First-principles data

non-crystalline InGaZnO4, Zn atom (bonded to 4 O; 3.66 Å from the defect) (the lower in coupling of 2 such) at interstitial H (charge -1; as H on metal; nearest metals Ga at 1.6 Å, Ga at 2.1 Å, Zn at 3.3 Å, In at 3.3 Å and Ga at 3.3 Å)
functional: LAK on r2SCAN geometries
remark: such values missed their lab check; a learned potential made the glass; usually not the lowest form at this charge
quadrupole coupling C_Q of ⁶⁷Zn: -23.5 MHz